DFT results

ScRh3 in Pm-3m, (311) surface, 7.0 Å film
functional: DFT (r2SCAN)
average nearest-neighbor distance: 2.627 angstrom
z_max − z_min of the slab's atomic positions: 5.550 angstrom
closest atom–atom distance: 2.600 angstrom

Cr3N2 in R-3c, (0001) surface, 7.1 Å film
functional: PBEsol+DMFT
max. long-lived d moment (PM state): 0.639 μ_B
largest instantaneous d-shell magnetic moment: 2.107 μ_B
ratio of the quasiparticle effective mass to the band mass: 1.671

PtNi2Si3 in R3m, Al substituting for Si (site 1 of 3), 1 in 12
functional: DFT (r2SCAN)
unit cell dimension a: 3.721 angstrom
cell parameter along the c axis: 20.49 angstrom
average nearest-neighbor distance at the 10-coordinate dopant site: 2.649 angstrom
relative variation of the volume per atom: 0.570 %

Al2O8SnW in Cm, Sb substituting for Sn, sublattice concentration 1/4
functional: DD-RSH-CAM
remark: doubtful
calculated widest band gap in the vicinity of the Fermi level: 2.806 eV

ScTi3 in Cmcm, (001) surface, 9.3 Å film
functional: DFT (PBEsol)
surface energy γ: 1.78 J m-2

ClNa in Immm, S substituting for Cl, 1-in-16 doping, with +0.75% equibiaxial strain parallel to (110)
functional: revTPSS
remark: doubtful: it includes the strain energy of another functional's geometry
substitution energy: 3.39 eV

MoS3Se5W3 in P3m1, neutral vacancy on the S sublattice (site 3 of 3), supercell size: 36 atoms
functional: r2SCAN+D3(BJ)
average outward breathing displacement of the defect's nearest neighbours: -0.023 angstrom
maximum atomic displacement in the host lattice: 0.061 angstrom

In2O7V2 in C2/m, (110)-oriented surface, thickness t = 5.1 Å
functional: vdW-DF-cx
vacuum work function: 5.24 eV